Computed values

Compound, Space group, Case, Theory, "Defect's formation energy in mid-gap, under the growth that favours it [eV]", "Interstitial's formation energy in mid-gap, from its element [eV]"
ordered In0.5Al0.5N, Pna21, interstitial P, "the study of a defect (r²SCAN, against HSE06's band edges)", 4.76, 3.45